First-principles data

| Formula | Case | Functional | Remark | Closest O···Ni contact, O of the molecule to Ni of the surface [Å] | Closest Mo···Si contact, Mo of the molecule to Si of the surface [Å] | Closest O···Si contact, O of the molecule to Si of the surface [Å] | Δz of the precursor's Mo from the undisturbed layer's top heavy atom, positive above it [Å] | net Bader charge on the adsorbed molecule [e] |
|---|---|---|---|---|---|---|---|---|
| clean NiSi(010) facet (space group No. 62 in the Pnma setting, shortest lattice vector b) | MoO2Cl2 adsorbed on a full inhibitor layer of aniline (bound by aniline → C6H6N* + H*; 2.7 per nm²), less one molecule per cell,, 1.13 nm² supercell | r2SCAN+rVV10 | the slab has a lower form | 2.02 | 2.42 | 1.65 | -2.5 | -1.78 |